First-principles data

compound, symmetry, system, functional, remark, result
"Ir(111), with a quarter layer of O in fcc hollows (2×2)", -, "surface Ir atom (bonded to 9 Ir, and to Ir of the adsorbate; 1.2 Å below the adsorbate-free surface's top heavy atom; one of 3 alike) beside intact adsorbed (1,3-cyclohexadiene)(methylcyclopentadienyl)iridium, coverage 0.98 per nm²", r2SCAN ΔSCF on r2SCAN+rVV10 geometries, "its lab check passed, but had no case like this; partly dissociated, with a bond stretched by over 18%; a bond of the surface opens", "Ir 4f7/2 core-level binding energy relative to E_F (calibrated against one experimental peak) 60.51 eV; Ir 4f7/2 binding energy shift relative to the substrate peak -0.30 eV; Ir 4f7/2 XPS shift due to initial-state effects, measured from the substrate's own peak -0.36 eV; relaxation contribution to the Ir 4f7/2 chemical shift with respect to the substrate peak 0.06 eV"
the reaction N2H4* → 2 NH2* on Pt(111), -, -, harmonic transition-state theory on RPBE//rev-vdW-DF2, "only an estimate, as no saddle converged", log₁₀ of the forward rate constant k_f (s⁻¹) at 200 °C 4.9; log₁₀ of the forward rate constant k_f (s⁻¹) at 300 °C 6.2; log₁₀ of the forward rate constant k_f (s⁻¹) at 400 °C 7.1; log10 of the backward rate constant in site⁻¹ s⁻¹ at 300 °C and unit coverages 3.8; log10 of the reaction probability per gas-surface collision at 300 °C -4.1
Mo₃Al, Pm3̄n, "Ru diffusing by the vacancy mechanism, on Mo's site, paired with a vacancy of Mo, rich limits set by the pure elements or spontaneous vacancies, ignoring other compounds", optB86b-vdW on r2SCAN geometries, the same calculation in r2SCAN missed its lab check; an upper bound; diffusion in real samples may be far faster, activation energy for diffusion including vacancy formation in the molybdenum-rich limit 6.11 eV; activation energy for diffusion including vacancy formation in the aluminum-rich limit 5.81 eV
zinc-blende ZnSe, F-43m, "interstitial H next to interstitial H, charge 0, D2d symmetry, local vibrational mode: the highest of 3, mainly a stretch of H-H", HSE06 at r2SCAN's lattice, -, "harmonic mode frequency ω (64-site supercell, Brillouin zone sampled at one point) 4251 1/cm"
otherwise H-covered Ge(001)-2×1, -, "reaction B2H6(g) → BH3* + BH3(g) (dissociative adsorption; one BH3 stays on the Ga atom) at the two atoms of one dimer (bare Ge and bare Ga), 2.56 nm² cell", RPBE//r2SCAN+rVV10, not checked against measurements, adsorption energy before reaction (negative if bound) 0.15 eV; energy change on going from the separated reactants to the separated products 0.90 eV
interstitial In solute atom in hydrogenated amorphous silicon carbonitride SiCN:H (21% H), -, "charge +1, Fermi level at mid-gap, mean over cells' lowest sites", r²SCAN, not checked against measurements; the glass is a bond-switching model; the guest binds to a flaw of the glass in some cells; the glass settled further in some cells, solution energy referenced to bulk In 1.16 eV; solution energy relative to an isolated In atom -1.24 eV
TaN, P6̄2m, "(0001) cleavage, ε-phase structure, a cut that shares one atomic plane's atoms between the two sides, with N outermost on one side and Ta and N on the other", r²SCAN, "r2SCAN probably overstates the clean faces' magnetism; this cut was chosen for its relaxed work, and a flat one may break fewer bonds", normal traction T_n at rigid opening δ = 0.15 Å 35.8 GPa; normal traction T_n at rigid opening δ = 0.3 Å 55.6 GPa; normal traction T_n at rigid opening δ = 0.45 Å 63.7 GPa; normal traction T_n at rigid opening δ = 0.53 Å 64.7 GPa; normal traction T_n at rigid opening δ = 0.6 Å 63.7 GPa; normal traction T_n at rigid opening δ = 0.8 Å 54.6 GPa
Cu, Fm3̄m, "(100) cleavage through a layer of substitutional As on Cu sites, 3.92 As per nm² or 1 per 4 primitive cells of the plane, neutral cell, cut between atomic planes 1.79 Å apart, with As on the relaxed surface after cleaving", r²SCAN, -, QTAIM atomic charge q(As) -0.39 e; minimum As-Cu distance 2.536 Å; height h_As above the highest host surface atom 0.22 Å
"4H-SiC(112̄0), originally bare, with an adsorbed HCl density of 14.9 nm⁻²", -, "removal of one surface atom as SiCl4(g), 1.07 nm² cell", rev-vdW-DF2//r2SCAN+rVV10, "not checked against measurements; a rebuilt layer, which a real surface needn't reach; an upper bound", "removal energy at the easiest site found, with any ligands taken from the surface 3.54 eV"
uncharged aqueous species [Co(C₂H₅O₇P₂)(H₂O)₃], -, "octahedral, quintet, ligand bound by 1 alcohol O and 2 phosphoryl O, protonated at phosphoryl O ×2; ligand, in any protonation state: 1-hydroxyethane-1,1-diphosphonate", B3LYP-D4/C-PCM with no outer waters, "a ligand is largely a radical, so the oxidation state is only formal", Co–O bond length to the ligand's alcohol group 2.074 Å; shortest Co–O(phosphoryl) bond length 2.090 Å; longest bond length from Co to the ligand's phosphoryl O 2.097 Å; minimum Co–O(H2O) bond distance 2.112 Å; longest Co–O(H2O) bond 2.117 Å
wurtzite GaN, P63mc, "Mn on Ga's site next to Sc on Ga's site, charge -1, spin 5/2, about Cs symmetry, nucleus: Mn with 4 N at 2.06 to 2.08 Å, part of the defect and with the most spin", PBEsol on HSE06 geometries, -, spin-up minus spin-down electron count in the atom's Voronoi cell 4.314 electrons
amorphous gallium-zinc oxide (2:1 Ga:Zn), -, "O atom (bonded to 2 Ga and 1 Zn; 3.83 Å from the defect) at an O vacancy holding one H (charge +1; as H on metal; the missing O was bonded to 3 Ga; nearest metals Ga at 1.8 Å, Ga at 1.9 Å, Ga at 2.8 Å, Ga at 3.5 Å and Ga at 3.7 Å)", LAK on r2SCAN geometries, such values missed their lab check; a learned potential made the glass; includes a lasting rearrangement of the glass, C_Q (e²qQ/h) of ¹⁷O 4.94 MHz
H-terminated Si₀.₅Ge₀.₅(100)-(2×1) with one H per dimer atom, -, "etch step (*Ge)(*Si)(*SiH)GeH + HF(g) → (*Si)(*SiH)GeHF + *GeH (HF breaking the Ge-Ge back bond), at the Ge that starts bonded to H at 1.54, Si at 2.40, Si at 2.46 and Ge at 2.44 Å, whose 2.44 Å bond breaks, 1.22 nm² cell", transition-state theory on r2SCAN+rVV10, this method missed its lab check on barriers; one random arrangement of the alloy, "log10 of the reaction rate per free site in s⁻¹ from the gas phase at 1 Torr and 25 °C -21.4; log10 of the reaction rate per free site in s⁻¹ from the gas phase at 1 Torr and 250 °C -10.9; log10 of the reaction rate per free site in s⁻¹ from the gas phase at 1 Torr and 600 °C -5.2; log10 of the forward rate constant (s⁻¹) at 25 °C, starting from the adsorbed reactant -16.0; log10 of the forward rate constant (s⁻¹) at 250 °C, starting from the adsorbed reactant -4.0"
m-HfO₂, -, "Sn dopant on a Hf site paired with a Nb dopant on a Hf site, charge +1", r²SCAN, such values missed their lab check, "O 1s XPS binding energy shift from the pristine host (initial-state approximation, one atom 3.0 Å away from the defect center) 0.65 eV; initial-state O 1s core-level binding-energy shift relative to the perfect crystal (single atom 3.1 Å from the defect center, lower value of the 2 inequivalent sites at that distance) 0.31 eV; initial-state chemical shift of the oxygen 1s binding energy, referenced to the perfect lattice, for the atom with the higher value of 2 distinct kinds lying 3.1 Å from the centre of the defect 0.41 eV; O 1s XPS binding energy shift from the pristine host (initial-state approximation, one atom 3.3 Å away from the defect center) 0.22 eV; O 1s XPS binding energy shift from the pristine host (initial-state approximation, one atom 3.7 Å away from the defect center) 0.53 eV; O 1s XPS binding energy shift from the pristine host (initial-state approximation, one atom 3.8 Å away from the defect center) 0.28 eV"
"surface-hydroxylated hexagonal La₂O₃(0001) with a rearranged, OH-bearing structure, after adsorption of 6.7 × 10¹⁴ HF molecules/cm²", -, "removal of one surface atom as H2O(g), 1.20 nm² cell", HSE06//r2SCAN+rVV10, "not checked against measurements; a rebuilt layer, which a real surface needn't reach; an upper bound", "removal energy at the easiest site found, with any ligands taken from the surface 0.84 eV"
WSi₂, I4/mmm, "Cd dopant on a W site, rich limits set by the pure elements or spontaneous vacancies, ignoring other compounds", PBEsol on r2SCAN geometries, not checked against measurements; may not be converged with the cell's size, "defect formation energy of dissolved Cd, W-rich chemical potentials, bulk Cd reference 4.68 eV; defect formation energy of dissolved Cd, Si-rich chemical potentials, bulk Cd reference 3.34 eV"